Crystal & Space group & Case & Functional & Nearest-neighbor Sc-S distance (charge state -1) [Å] & Magnitude of the Sc displacement from its lattice site for defect charge -1 [Å] & Nearest-neighbor Sc-S distance (charge state -2) [Å] & Magnitude of the Sc displacement from its lattice site for defect charge -2 [Å] & Nearest-neighbor Sc-S distance (charge state -3) [Å] & Magnitude of the Sc displacement from its lattice site for defect charge -3 [Å] \\
\hline
3R-MoS2 & R3m, #160 & Sc replacing Mo & DD-RSH-CAM & 2.49 & 0.01 & 2.48 & 0.01 & 2.48 & 0.01 \\